DFT results

| crystal | space group | functional | FM stabilisation energy against the most favourable competing order [meV per magnetic atom] |
|---|---|---|---|
| Tc2Mo2Ba5O15 | P-3m1 | r2SCAN+U | -234 |
| Cr2PbS4 | P2/m | r2SCAN+rVV10 | 6 |
| SrMnO4 | I41/amd | r2SCAN | 17.3 |
| Ti3CrO6 | Ia-3 | r2SCAN+U+rVV10 | 9 |
| V2CoO6 | I4/mmm | r2SCAN+U | -14 |
| CoFeLiGe | F-43m | r2SCAN | 130 |
| Fe2CuNaS4 | Cm | r2SCAN+rVV10 | -441 |
| RuRbBrF5 | P2_1/m | r2SCAN+rVV10 | -73 |
| OsCu2Na3O6 | C2/m | r2SCAN | -59 |
| FeMnCoF6 | Cm | r2SCAN+U | -13 |
| CrSrHO2 | Ama2 | r2SCAN | -231.9 |